bare monoclinic HfO2(-111) slab, one impact of a neutral 25 eV He atom, incident along the normal, on a line that passes 0.80 Å from O 1.2 Å below the top and 1.59 Å from Hf 1.2 Å below the top, slab at 0 K, at the moment of the greatest force on the projectile by PBEsol on r2SCAN geometries (remark: not checked against measurements; one trajectory, not a mean) -> potential energy U, with U = 0 for the slab at rest and the projectile infinitely far away 15.53 eV
β-Si3N4(0001) with 6.0 NH2 and 6.0 NH per nm², one impact of a neutral 25 eV Ar atom, incident along the normal, aimed at a point 0.1 Å from the highest Si atom, on a line that passes 0.52 Å from H 0.9 Å above the top and 0.98 Å from N at the top, slab at 0 K, at the moment of the greatest force on the projectile by r2SCAN+rVV10 on r2SCAN geometries (remark: not checked against measurements; one trajectory, not a mean) -> potential energy U, with U = 0 for the slab at rest and the projectile infinitely far away 14.84 eV